Computed values

compound, symmetry, system, method, remark, ΔEf [eV]
AuCu3Sn2Bi2, P3m1, "neutral Au-on-Cu antisite (next to 1 Au, 1 Cu and 6 Sn), 32-atom cell, from the pure elements", optB88-vdW, doubtful: it includes the strain energy of another functional's geometry, -0.1
La5Co2Ge, Fmmm, "neutral germanium-on-cobalt antisite defect, 32-site supercell, all Δμ = 0 relative to the elemental phases", r²SCAN, -, -2.5
dinickel germanide, P-62m, "neutral missing germanium atom (site 1 of 2), Ge-rich case, periodic cell with 27 atoms", PET-MAD-S 1.6 (machine-learned potential), -, 2.1
Pd13Ni2, P-1, "neutral missing palladium atom (site 4 of 7), Ni-rich case, periodic cell with 30 atoms", MACE-MPA-0 (machine-learned potential), -, 1.3
Mg3Y3PtPd2, P31m, "neutral platinum-on-yttrium antisite defect, 54-site supercell, all Δμ = 0 relative to the elemental phases", GGA-PBEsol, -, 1.1
HfSn2Se6, P-3m1, "neutral missing selenium atom (site 3 of 3), 36-site supercell, all Δμ = 0 relative to the elemental phases", GGA-PBEsol, doubtful: it includes the strain energy of another functional's geometry, 1.1
Sc2AlSi2, P4/mbm, "neutral Si-on-Sc antisite, 30-atom cell, from the pure elements", MACE-MPA-0 (machine-learned potential), -, 3.2
SrZnO2, P3121, "neutral Zn interstitial, 36-atom cell, from the pure elements", SCAN+rVV10, doubtful: it includes the strain energy of another functional's geometry, 2.4
TaWC, P-3m1, "neutral C vacancy (next to 6 W), 48-atom cell, from the pure elements", r²SCAN, -, 0.5
HfCo3Al2, P-3m1, "neutral hafnium-on-aluminum antisite defect (next to 3 Al, 8 Co and 3 Hf), 36-site supercell, all Δμ = 0 relative to the elemental phases", PET-OMat-S (machine-learned potential), -, 0.8
ordered Sn0.125Ge0.8125Si0.0625, P3m1, "neutral silicon-on-germanium antisite defect (site 12 of 13), 48-site supercell, all Δμ = 0 relative to the elemental phases", vdW-DF-cx, doubtful: it includes the strain energy of another functional's geometry, 0.1
ordered AlP0.25As0.75, I-42m, "neutral aluminum-on-phosphorus antisite defect, 64-site supercell, all Δμ = 0 relative to the elemental phases", PET-OMat-S+D3(BJ) (machine-learned potential), -, 4.1
IrCoCu2Al6, P3m1, "neutral missing cobalt atom, 40-site supercell, all Δμ = 0 relative to the elemental phases", HSE06, doubtful: it includes the strain energy of another functional's geometry, 1.3
NbFeNiGa, F-43m, "neutral missing gallium atom, 32-site supercell, all Δμ = 0 relative to the elemental phases", r²SCAN, doubtful, 3.8
HfTa2TiO8, Cm, "neutral missing oxygen atom (site 7 of 8), 36-site supercell, all Δμ = 0 relative to the elemental phases", GGA-PBEsol, -, 6.1
Ca2Pd3AgSb4, P-4m2, "neutral missing calcium atom, 30-site supercell, all Δμ = 0 relative to the elemental phases", SevenNet-l3i5 (machine-learned potential), -, 2.7
Mg3Pb4S7, R-3m, "neutral missing magnesium atom (site 1 of 2), 42-site supercell, all Δμ = 0 relative to the elemental phases", PET-MAD-S 1.6 (machine-learned potential), -, 3.9
Sn2Ge6Se7Te, Pm, "neutral germanium-on-tin antisite defect (site 1 of 2), 32-site supercell, all Δμ = 0 relative to the elemental phases", LDA, doubtful: it includes the strain energy of another functional's geometry, 0.5
ZrTaIr6, P4/mmm, "neutral zirconium-on-tantalum antisite defect, 32-site supercell, all Δμ = 0 relative to the elemental phases", LDA, -, -0.2
ZrV3Mo2N6, P3m1, "neutral missing vanadium atom (site 2 of 3), 48-site supercell, all Δμ = 0 relative to the elemental phases", GGA-PBEsol, -, 3.5
B6N3P2As, P3m1, "neutral N vacancy (site 3 of 3), 48-atom cell, from the pure elements", r²SCAN, "doubtful: the cell, or its vacuum, may be too small for this result", 4.3
fluorite-type barium difluoride, -, "neutral barium self-interstitial, Ba-rich case, periodic cell with 24 atoms", r²SCAN, -, 3.3
CuIn3As2Se2, P-4m2, "neutral copper-on-arsenic antisite defect, 32-site supercell, all Δμ = 0 relative to the elemental phases", HSE06, doubtful: it includes the strain energy of another functional's geometry, 3.1
WMo3S3Se5, Cm, "neutral S-on-Mo antisite (next to 2 S and 4 Se), 24-atom cell, from the pure elements", HSE06+D3(BJ), doubtful: it includes the strain energy of another functional's geometry, 5.7